Calculated properties

rev-vdW-DF2 run on the reaction MoF6* + SiCl3* → MoF5* + SiCl3F* on Si-terminated Mo5Si3(110) (remark: further bonds break past the saddle) finished: r(Mo···F) of the scissile bond in the transition structure = 3.90 Å, fluorine-silicon distance in the activated complex (bond being formed) = 2.30 Å, ν_imag of the transition state (magnitude, slab frozen) = 104 cm^-1, transition-state net Bader charge of the adsorbate = -1.50 e, ZPVE correction to the forward barrier height = -0.01 eV